PbSi₅ in No. 156, Al at the Pb position, 1 in 4 / DFT-PBEsol / average DOS within approximately ±0.4 eV of the Fermi level: 0.120 states/eV per atom
NbMoS₄ in No. 187, under +3% of biaxial strain in the (0001) plane / DFT-PBEsol (remark: doubtful) / average DOS within approximately ±0.4 eV of the Fermi level: 0.378 states/eV per atom
Ga₃AlN₃As in No. 156 / SCAN (remark: doubtful) / average DOS within approximately ±0.4 eV of the Fermi level: 0.091 states/eV per atom
ordered W₀.₅Mo₀.₅N in No. 194, under +0.75% of biaxial strain in the (0001) plane (on the ordered crystal's own axes) / SCAN / average DOS within approximately ±0.4 eV of the Fermi level: 0.388 states/eV per atom
Lu₆ZnSnC₂ in No. 123, Si at the C position, 1 in 6 / DFT-PBEsol / average DOS within approximately ±0.4 eV of the Fermi level: 0.423 states/eV per atom
TaMoAs4 in P1 / optB88-vdW / average DOS within approximately ±0.4 eV of the Fermi level: 0.425 states/eV per atom
ZrNbC₂ in No. 166 / LAK / average DOS within approximately ±0.4 eV of the Fermi level: 0.281 states/eV per atom
tetragonal Pt₃Al in No. 127, Zn at the Pt position (site 1 of 3), 8.33% Zn / revPBE / average DOS within approximately ±0.4 eV of the Fermi level: 0.376 states/eV per atom
CoAgCuPd in P3m1 / DFT-PBE / average DOS within approximately ±0.4 eV of the Fermi level: 0.778 states/eV per atom / spin polarisation near the Fermi level: -59.81 % / largest atomic spin magnetic moment: 1.857 μ_B
Zr₄WC₅ in No. 166, neutral C monovacancy (site 1 of 3), 30-atom cell / DFT-PBE / average DOS within approximately ±0.4 eV of the Fermi level: 0.264 states/eV per atom
Mg₂HgZnO₄ in No. 123, neutral Mg monovacancy, 32-atom cell / DFT-PBEsol / average DOS within approximately ±0.4 eV of the Fermi level: 0.128 states/eV per atom
Co₂SiO₄ in No. 227 / DFT-r2SCAN / average DOS within approximately ±0.4 eV of the Fermi level: 0.575 states/eV per atom / spin polarisation near the Fermi level: -99.95 % / largest atomic spin magnetic moment: 2.682 μ_B [measured: Co2SiO4 (olivine, Pnma): ordered moment 3.37 μB (single crystal, for Co, 2.5 K, Co2 site (x,1/4,z), total moment, single-crystal neutron diffraction)]
CsO₂ in No. 139, neutral Cs monovacancy, under -2% of biaxial strain in the (001) plane, 24-atom cell / AM05 / average DOS within approximately ±0.4 eV of the Fermi level: 1.534 states/eV per atom
WMo₃Te₇S in No. 6 / PBE+D3(BJ) / average DOS within approximately ±0.4 eV of the Fermi level: 0.342 states/eV per atom / mixing enthalpy with respect to Pm WMo₃Te₈ and Pm WMo₃S₈: 26.95 meV per atom
WC-type NbN in P-6m2, Ta substituting for Nb, 5.56% Ta / DFT-PBE / average DOS within approximately ±0.4 eV of the Fermi level: 0.123 states/eV per atom
WHfTi₂O₈ in No. 3 / DFT-r2SCAN / average DOS within approximately ±0.4 eV of the Fermi level: 0.352 states/eV per atom / spin polarisation near the Fermi level: 76.07 % / largest atomic spin magnetic moment: 1.001 μ_B
ordered Pt₂Ge₀.₅Si₀.₅ in No. 65 / DFT-r2SCAN / average DOS within approximately ±0.4 eV of the Fermi level: 0.255 states/eV per atom
fluorite-type PtGa₂, neutral native Pt interstitial, 24-atom cell / DFT-PBE / average DOS within approximately ±0.4 eV of the Fermi level: 0.405 states/eV per atom
SrHg in No. 221 / DFT (LDA) / average DOS within approximately ±0.4 eV of the Fermi level: 0.615 states/eV per atom
BaPt₅ in No. 191 / rSCAN / average DOS within approximately ±0.4 eV of the Fermi level: 0.680 states/eV per atom
Sn₂AuAg₄In₅ in No. 8 / DFT-PBE / average DOS within approximately ±0.4 eV of the Fermi level: 0.413 states/eV per atom
SnSi₅C₄Ge₂ in No. 156 / DFT-PBE / average DOS within approximately ±0.4 eV of the Fermi level: 0.152 states/eV per atom
Si₃C in No. 115, neutral Si monovacancy (next to 4 Si), 32-atom cell / DFT-PBE / average DOS within approximately ±0.4 eV of the Fermi level: 0.099 states/eV per atom
monoclinic BaBiO₃ in No. 12, Pb at the Bi position (site 1 of 2), 25% Pb / DFT-PBEsol / average DOS within approximately ±0.4 eV of the Fermi level: 0.114 states/eV per atom